Computed values

Crystal, Symmetry, Case, Theory, Remark, Work function [eV], measured
Zn3In, -, "(001)-oriented film, about 8 Å thick, with aluminum in place of the outermost indium", LDA, -, 4.29, -
MgLaZnIn2, No. 119, "(100) slab, thickness t = 4.5 Å", HISS, -, 3.63, -
In2PSb, No. 11, "(010) slab, thickness t = 11.0 Å", GGA-PBEsol, -, 4.23, -
LaIr, P63/mmc, "(10-10) surface, 11.5 Å film", GGA-PBEsol, -, 2.20, -
NbNiGe, No. 139, "(001) slab, thickness t = 6.4 Å", r²SCAN, -, 3.72, -
Y2IrNi, No. 225, "(110) slab, thickness t = 11.9 Å", GGA-PBEsol, -, 3.43, -
PuGe3, No. 221, "(111) slab, thickness t = 9.7 Å", GGA-PBEsol, not the ground state, 3.93, -
NiAs-type cobalt monosulfide, -, "(10-10) slab, thickness t = 5.7 Å", MS-PBEl, -, 5.22, "CoS (P63/mmc): work function = 4.21 eV (powder, UPS)"
TiZnBi, -, "(001)-oriented film, ~14 Å thick ({001} of the parent tetragonal lattice), outermost Bi replaced by Sb", r²SCAN, -, 4.43, -
V2MoPd, No. 123, "(110) slab, thickness t = 10.8 Å", r2SCAN+SOC, -, 4.55, -
Hf5Ru6Sn, No. 71, "(001) slab, thickness t = 6.8 Å", optB88-vdW, -, 4.88, -
SrPdMnGe2, No. 119, "(100) slab, thickness t = 6.4 Å", GGA-PBEsol, -, 3.68, -
Ba2Sr8Mg, No. 12, "(001) slab, thickness t = 8.7 Å", GAM, -, 2.68, -
In5As2Sb3, No. 12, "(110) slab, thickness t = 7.8 Å", LDA, -, 4.45, -
BaIr2In5, No. 71, "(010) slab, thickness t = 11.8 Å", GGA-PBEsol, -, 3.68, -
YNi6Ge6, No. 191, "(10-11) slab, thickness t = 3.8 Å", HISS, -, 4.44, -
SrRuRhSi2, I-4m2, "(100) surface, 6.2 Å film", LDA, -, 3.72, -
Mg3Ir2RhGa3, No. 189, "(10-10) slab, thickness t = 6.3 Å", r²SCAN, -, 4.27, -
YRhNiB2C, No. 119, "(100) slab, thickness t = 3.6 Å", HSE, -, 3.98, -
Bi3InSb2Te9, -, "Sn replacing Sb (SnSb) (site 2 of 2) in a sheet, 1 in every 4 substituted", vdW-DF-cx, doubtful, 5.13, -
CoPt2Cu, P4/mmm, "(110) surface, 7.6 Å film", r²SCAN, -, 5.07, -
Au2AgZn, No. 166, "(11-20) slab, thickness t = 4.3 Å", HSE, -, 4.36, -
Mg8Pd2Sn3, No. 65, "(100) slab, thickness t = 4.3 Å", r²SCAN, -, 3.55, -
TiAg2, No. 191, "(10-11) slab, thickness t = 8.9 Å", GGA-PBEsol, -, 4.51, -
Rh4Pd, -, "(001) film, about 14 Å thick ({110} on the underlying cubic axes)", HSE, -, 4.78, -
Nb5Ga3, No. 140, "(101) slab, thickness t = 6.8 Å", HSE, -, 3.83, -
NiAu2, No. 12, "(001) slab, thickness t = 13.4 Å", LDA, -, 5.01, -
Ti2V4W3, No. 164, "(11-20) slab, thickness t = 8.7 Å", HSEsol, -, 4.91, -
V4W3, No. 139, "(001) slab, thickness t = 10.6 Å", r²SCAN, -, 4.22, -
Ta6Nb5, C2/m, "(100) surface, 5.9 Å film", r²SCAN, -, 3.55, -
Ag5Cu2, No. 166, "(11-20) slab, thickness t = 5.6 Å", r²SCAN, -, 4.15, -
TiTa, No. 65, "(100) slab, thickness t = 6.9 Å", GGA-PBEsol, -, 4.78, -